When monoclinic TeSe2 (C2) is calculated with r²SCAN+D3(BJ), the volume is 29.0 Å3/atom.